{"formula": "Na4CuO3", "sg": "Cc, monoclinic", "xc": "r²SCAN+U with independent particles and r²SCAN+U's gap", "difference in optical absorption threshold between polarizations [eV]": 0.67, "ion-clamped dielectric constant within the independent-particle approximation (IPA)": 3.40, "α(589 nm) [per μm]": 2.31}
{"formula": "Cd5TeS4", "sg": "I-4m2, tetragonal", "xc": "r²SCAN with independent particles and HSE06's gap", "difference in optical absorption threshold between polarizations [eV]": 0.41, "ion-clamped dielectric constant within the independent-particle approximation (IPA)": 5.78, "theoretical maximum solar cell efficiency for a film 500 nm thick [%]": 26.7, "α(589 nm) [per μm]": 3.35}